[LDA on r2SCAN+rVV10 geometries] a free-standing (111) film of 5 cation layers cut from cubic (fluorite, Fm-3m) CeO2, with 1 NH3 taken up on each face per 51 Å² cell (remark: not checked against measurements): surface energy γ (mean of both faces, relative to the crystal and free NH3 at 0 K) = 0.76 J/m², energy relative to the bulk cubic (fluorite, Fm-3m) phase and free NH3 at 0 K = 242.7 meV per cation, E_ads per NH3 on the clean slab (negative if exothermic) = -0.818 eV